DFT results

crystal, space group, system, experimental value, functional, remark, surface energy σ [J/m^2]
MgV2O6, C2/m, "(110) surface, 13.0 Å film", -, PBEsol, -, 0.61
PtSeTe, P3m1, "(11-20) surface, 7.8 Å film", -, PBEsol, -, 1.01
nickel silicide (NiSi₂), Fm-3m, "(111) slab, d_slab = 6.3 Å", -, PBE, -, 1.04
tungsten iridium oxide (WIrO₄), Cmmm, "(100) slab, d_slab = 13.2 Å", -, PET-MAD-S 1.6 (machine-learned potential), -, 2.04
TaMo, Cmmm, "(100) surface, 11.2 Å film", -, PBE, doubtful: it includes the strain energy of another functional's geometry, 3.24
rhombohedral Bi, R-3m, "(11-20) surface, 6.9 Å film", Bi (phase not stated): mean surface energy 0.55 J/m² (523 K), PBE, -, 0.37
Pb2SSe, R-3m, "(11-20) surface, 8.5 Å film", -, LDA, doubtful: it includes the strain energy of another functional's geometry, 0.44
C₂SiZr (11-20), P6₃mc, d_slab = 6.6 Å, -, PBE, doubtful: it includes the strain energy of another functional's geometry, 1.24